m-hafnium oxide, N atom occupying an O lattice site complexed with a Ba atom occupying a Hf lattice site, charge +2, spin 1/2, on the O site with 3 Hf at a mean 2.08 Å, about C1 symmetry, nucleus: Ba with 9 O at 2.32 to 3.16 Å and 1 N at 2.85 Å, part of the defect, 2.85 Å from the atom with the most spin / PBEsol on HSE06 geometries (remark: the isotropic part lacks core polarization) / isotropic ¹³⁷Ba hyperfine coupling a: 19.6 MHz / anisotropic ¹³⁷Ba hyperfine parameter b (A∥ = a + 2b): 3.28 MHz
copper dialuminide (#140), random distribution of Ir on the Cu sublattice, 9% of Cu sites, equivalent to 2.9 per 100 total lattice sites / r²SCAN on PBEsol geometries / estimated relative weight of Cu states in the Fermi-level PDOS: 48 % / estimated relative weight of Al states in the Fermi-level PDOS: 42 % / estimated relative weight of Ir states in the Fermi-level PDOS: 10 %
reaction of SiCl$_2$(OH)$_2$ with H$_2$O to form SiCl(OH)$_3$ and HCl in the gas phase / ωB97M-V//ωB97X-D3(BJ) (remark: this method missed its lab check on activation energies; part of the path wasn't followed, so the barrier may be higher) / ΔH‡ (298 K, singlet path, vs. separated reactants): 45.2 kJ/mol
added Au atom in a-Al$_2$O$_3$, averaged over the lowest-energy site in each cell / DD-PBE0 on r²SCAN geometries (remark: not checked against measurements; a learned potential made the glass) / (3+/2+) triple donor level above the valence band: 1.96 eV / (2+/+) double donor level above the valence band: 2.09 eV / (+/-) transition level above the valence band: 4.36 eV
zincblende GeSi, O atom occupying a Ge lattice site, ordered model, defect charge -1, 1 unpaired electron, O moved off site as if an interstitial adjacent to a vacancy, carriers not scattering phonons / r²SCAN + T-matrix and Boltzmann transport (remark: this method missed its lab check on dopants that give free carriers; leaves out scattering by the defect's spin or reorientation; rough, as it's largely extrapolated to long waves; the real, disordered material conducts heat much less well) / lattice thermal conductivity κ$_L$ (300 K, 1e21 defects/cm³): 10.7 W m⁻¹ K⁻¹
gas-phase dissociative electron attachment e⁻ + CrCpF → CrCp⁻ + F / CCSD(T)//ωB97X-D3(BJ) (remark: not checked against measurements) / thermodynamic threshold (T = 0 K): 4.87 eV
α-alumina (#167), Ge atom occupying an Al lattice site complexed with a Cl atom occupying an O lattice site, charge -2, atom: Al with 4 O at 1.84 to 2.37 Å, 2.5 Å from the defect / r²SCAN ΔSCF (remark: such values missed their lab check, which had only other elements; less sure, as charge may have moved towards the hole) / Al 2p core-level binding energy shift from the defect-free crystal: -1.62 eV / core-hole screening component of the aluminum 2p XPS chemical shift vs. the defect-free crystal: -0.61 eV
wurtzite AlN (P63mc), Ca on Al's site next to Sc on Al's site, charge +1, spin 1, about Cs symmetry, nucleus: Sc with 4 N at 2.02 to 2.08 Å, part of the defect, 4.7 Å from the atom with the most spin / r²SCAN on HSE06 geometries (remark: transition-metal guests' couplings missed their lab check) / isotropic component of the ⁴⁵Sc hyperfine interaction: -0.12 MHz / axial anisotropic part b of the scandium-45 hyperfine tensor (A∥ = a + 2b): 0.03 MHz
amorphous oxide of In and Zn in the atomic ratio 1:2, Zn atom (bonded to 4 O; 3.53 Å from the defect) at interstitial H (charge -1; as H on metal; nearest metals Zn at 1.8 Å, In at 2.0 Å, Zn at 2.8 Å, Zn at 3.0 Å and In at 3.0 Å) / HSE06 on r²SCAN geometries (remark: such values missed their lab check; a learned potential made the glass; usually not the lowest form at this charge) / ⁶⁷Zn NQCC (C_Q): -15.2 MHz
amorphous oxide of Ga and Zn in the atomic ratio 1:2, O atom (bonded to 4 Zn; 2.93 Å from the defect) at an O vacancy (charge +2; the missing O was bonded to 3 Zn; nearest metals Zn at 2.1 Å, Zn at 2.7 Å, Zn at 2.7 Å, Ga at 3.2 Å and Zn at 3.3 Å) / r²SCAN (remark: not checked against measurements; a learned potential made the glass; includes a lasting rearrangement of the glass; without the cell's charged background, about 0.2 eV higher per unit of positive charge; with the core hole its sign may differ) / initial-state contribution to the O 1s binding energy shift from the average over O atoms in the defect-free film: 0.40 eV / O 1s binding energy shift without final-state effects, relative to the same atom in the absence of the defect: -0.04 eV
clean Ti(0001), ordered monolayer of the phosphonic acid C18H39O3P (R-PO(OH)2 → RPO3H* + ½ H2, R = octadecyl), 3.37 molecules/nm², 1 per cell / r²SCAN+rVV10 on rev-vdW-DF2 geometries (remark: not checked against measurements; r2SCAN+rVV10's magnetism here may be an artefact) / work function of the unfunctionalized surface: 4.62 eV
the gas-phase protolysis TiCl4 + HBr → TiBrCl3 + HCl / transition-state theory with Eckart tunneling on ωB97M-V//ωB97X-D3(BJ) (remark: this method missed its lab check on rates) / log10 k at 100 °C (high-pressure limit, k in cm³ molecule⁻¹ s⁻¹): -21.4 / log10 k at 200 °C (high-pressure limit, k in cm³ molecule⁻¹ s⁻¹): -19.5 / log10 k at 300 °C (high-pressure limit, k in cm³ molecule⁻¹ s⁻¹): -18.2 / log10 k at 400 °C (high-pressure limit, k in cm³ molecule⁻¹ s⁻¹): -17.2
ZrBr$_2$* → ZrBr* + Br* on Si-terminated ZrSi$_2$(021) (c < a < b) / RPBE//rev-vdW-DF2 / forward barrier E$_a$,fwd, referenced to the adsorbed reactant: 0.77 eV
the aqueous cleavage of the In-As bond of In(OH)2(H2O)-AsH2 (a cluster model of InAs) by OH⁻, 2 further explicit waters, etchant at 1 mol/L, hydrolysis / r²SCAN-D4/SMD//B3LYP-D4 (remark: this method missed its lab check; the metal has fewer neighbors than in many solids, so may react far more easily than its film; the metal may hold too few waters; ωB97M-V's barriers on metals are below measured ones) / largest free energy barrier at 25 °C measured from the reactants or any preceding minimum: 106.0 kJ/mol / log10 of the Eyring rate constant per bond (s⁻¹) at 25 °C and 1 M etchant: -5.8
sinoite (disilicon dinitride oxide), Ge atom occupying a Si lattice site, net magnetization 0 μB (q = 0), 1 μB (q = -1) / DD-r²SCAN (remark: one charge is never the lowest (negative U)) / (0/-) acceptor level above the valence band: 6.99 eV / (0/-) acceptor level below the conduction band: 1.05 eV
amorphous oxide of In and Ga in the atomic ratio 2:1, O atom (bonded to 3 In; to 4 In without the defect; 3.63 Å from the defect) at an O vacancy (charge +2; the missing O was bonded to 2 In and 2 Ga; nearest metals Ga at 2.3 Å, Ga at 2.3 Å, In at 2.4 Å, In at 2.4 Å and In at 3.6 Å) / LAK on r²SCAN geometries (remark: such values missed their lab check; a learned potential made the glass) / ¹⁷O C_Q: 3.67 MHz
β-gallium oxide (#12), Se atom occupying an O lattice site, O sublattice position coordinated by 4 Ga atoms, mean separation 2.01 Å, total spin magnetization 1 μB (charge state +5), 0 μB (charge state +4) / HISS (remark: it has rearranged away from the named sites; one charge is never the lowest (negative U); an unsure charge correction; this method missed its lab check) / (5+/4+) transition level above the valence band: 1.06 eV / (5+/4+) transition level below the conduction band: 4.33 eV
gallium nitride, Ga vacancy complexed with an In atom occupying a Ga lattice site, charge 0, spin 3/2, about Cs symmetry, nucleus: Ga with 4 N at 1.92 to 1.95 Å, 3.88 Å from the atom with the most spin, mean of 2 alike / HSE (remark: the isotropic part lacks core polarization) / ⁶⁹Ga isotropic hyperfine coupling: -33.5 MHz / Ga-69 dipolar hyperfine constant A$_{dip}$ (A∥ = A$_{iso}$ + 2A_dip): -0.30 MHz
HCOOH adsorption complex on clean Pd(111), coverage 0.95 × 10¹⁴ cm⁻², molecular state / vdW-DF2 / d$_{min}$(O_ads-Pd_surf): 2.39 angstrom
α-AlF$_3$(11$\bar{2}$0), reaction Al(NMe2)3* → Al vacancy + Al(NMe2)3(g) at a top Al atom (originally bonded to 5 F), lateral cell area of 1.39 nm² / RPBE//r²SCAN+rVV10 (remark: not checked against measurements; a state may be metastable) / desorption energy of the etching product: 0.34 eV
amorphous In-Ga-Zn-O (In:Ga:Zn = 2:1:2), O atom (bonded to 1 In, 1 Ga and 2 Zn; 3.73 Å from the defect) (the higher in shift of 2 such) at an O vacancy (charge +2; the missing O was bonded to 2 In and 1 Zn; nearest metals In at 1.7 Å, In at 2.4 Å, Zn at 2.8 Å, Ga at 3.1 Å and Zn at 3.5 Å) / r²SCAN (remark: not checked against measurements; a learned potential made the glass; without the cell's charged background, about 0.2 eV higher per unit of positive charge; with the core hole its sign may differ) / initial-state contribution to the O 1s binding energy shift from the average over O atoms in the defect-free film: 0.54 eV / O 1s binding energy shift without final-state effects, relative to the same atom in the absence of the defect: 0.30 eV
gallium phosphide, H at an interstitial site complexed with a Ga vacancy, charge -1, spin 1/2, about Cs symmetry, nucleus: H with 1 P at 1.42 Å, part of the defect, 2.98 Å from the atom with the most spin / PBEsol on HSE06 geometries / isotropic component of the ¹H hyperfine tensor: 0.09 MHz / ¹H dipolar hyperfine coupling T (A∥ = a$_{iso}$ + 2T): 1.61 MHz / Voronoi spin population of the atom: 0.017 electrons
*HCOOH → *HCOO + *H on CO*-precovered Mo(321), 9.0 CO* nm⁻², simulation cell of 1.11 nm² in the surface plane / RPBE//rev-vdW-DF2 (remark: the layer has a lower arrangement that the search missed; the search may have missed a lower arrangement of the layer) / change in apparent activation energy relative to the clean surface, both measured from the gas phase: 1.02 eV
organosilicate glass (SiCOH) in porous form (methyl:Si = 2:3, cell formula Si$_{27}$C$_{18}$O$_{45}$H$_{54}$), one NO molecule, at the bottleneck of one simulation cell, centered 3.03 Å from the nearest atom of the unperturbed glass, shortest guest–host contact O···H 2.99 Å / r²SCAN+rVV10 (remark: the glass is a bond-switching model; the search can miss sites where the gas takes an electron or reacts; a lower path may be missing; the top is approximate, as no saddle converged) / length of the activated jump: 3.7 angstrom / maximum net displacement of a glass atom in the jump over the barrier: 0.2 angstrom / energy barrier for that single jump from its higher-energy side at coarser settings: 0.01 eV / migration energy E$_m$ for that individual jump from its deeper side, computed with coarser settings: 0.02 eV
Ti$_2$AlC (#194), interstitial P diffusion, transition state (highest barrier) for (001) in-plane diffusion, P surrounded by 3 Al and 2 Ti, host Al off its lattice positions / r²SCAN / lower local-mode energy ħω_⊥ of phosphorus transverse to the path (frozen host): 28 meV / higher vibrational energy ħω of P perpendicular to the migration path (host atoms fixed): 39 meV
reaction Zr(CH3CH(CH2)CH3)F3* + H* → ZrF3* + CH3CH(CH3)CH3* on Al-terminated D023-ZrAl3(110) / optB88-vdW//rev-vdW-DF2 (remark: the same calculation in rev-vdW-DF2 missed its lab check) / activation barrier from reactants adsorbed at infinite separation: 1.37 eV
reaction CH3OH* → CH3* + OH* on Ru(0001) precovered with 1.3 dmpd per nm², 1.59 nm² cell, dmpd: 2,4-dimethylpentadienyl / rev-vdW-DF2 (remark: this method missed its lab check on clean surfaces' barriers; a structure isn't fully relaxed) / forward barrier E$_a$,fwd, referenced to the adsorbed reactant: 1.61 eV / reverse reaction barrier with respect to separately adsorbed products: 2.41 eV / transition-state energy relative to the gas-phase reactant: 0.98 eV
polar o-ZrO$_2$ co-doped on the cation sublattice with Si (3.12%) and Ce (3.12%), stress-free, Zr$_{30}$SiCeO$_{64}$ SQS supercell, one configuration / r²SCAN+rVV10 / average AIM (Bader) charge of Si: 3.28 e / average AIM (Bader) charge of Zr: 2.69 e / average AIM (Bader) charge of Ce: 2.41 e / average AIM (Bader) charge of O: -1.35 e
4H-silicon carbide, antisite C on the Si sublattice complexed with a B atom occupying a Si lattice site, 4H polytype, charge 0, spin 1/2, on the quasi-cubic site of Si and the quasi-cubic site of Si, about C1 symmetry, nucleus: Si with 4 C at 1.86 to 1.92 Å, 1.92 Å from the atom with the most spin / HSE / Voronoi spin population of the atom: 0.012 electrons / integrated s spin density inside the atomic PAW sphere: -0.003 electrons / PAW-sphere p spin population of the atom: -0.008 electrons / atomic d spin population ρ$_d$ (PAW sphere): 0.011 electrons
aqueous equilibrium [Ce(H2O)9]⁴⁺ + C2H4O7P2⁴⁻ ⇌ [Ce(C2H5O7P2)(OH)(H2O)4] + 4 H2O, ligand, in any protonation state: 1-hydroxyethane-1,1-diphosphonate / r²SCAN-D4/SMD//B3LYP-D4 with no outer waters (remark: the same calculation in ωB97M-V/SMD missed its lab check; the method's mean absolute error on like measurements is 10.1 log units) / lg K for complex formation at 25 °C: 61.3
reaction Ir(C2H4)2(Cp)* → Ir(C2H4)(Cp)* + C2H4* on Ir(211) precovered with 4.4 CO per nm², simulation cell of 1.82 nm² in the surface plane / rev-vdW-DF2 (remark: this method puts whole depositions too far uphill; an adsorbate's ring lies on the surface, and has nearly left its metal) / reaction energy for separately adsorbed reactants and products: -1.11 eV
gas-phase protolysis Rh(EtCp)(chd) + HBr → Rh(chd)Br + EtCpH, EtCpH: 1-ethylcyclopentadiene, chd: 1,3-cyclohexadiene / PW6B95-D3(BJ)//ωB97X-D3(BJ) (remark: the same calculation in ωB97M-V missed its lab check on transition metals' reaction enthalpies) / H(products) − H(reactants) at 298 K: 69.3 kJ/mol